* capture of a free electron by vapor-phase Mn(SiH3)(CO)5 with dissociation to Mn(CO)5⁻ + SiH3: B2GP-PLYP-D3(BJ)//ωB97X-D3(BJ) (remark: not checked against measurements; the double hybrid and the other functionals disagree) thermochemical threshold energy at 0 K -1.02 eV
* the gas-phase dissociative electron attachment e⁻ + Ni(OH)(dmap) → Ni(dmap)⁻ + OH, dmap: 1-dimethylamino-2-propoxo: ωB97M-V//ωB97X-D3(BJ) (remark: not checked against measurements; a ground state's spin is unsure) thermochemical threshold energy at 0 K 3.88 eV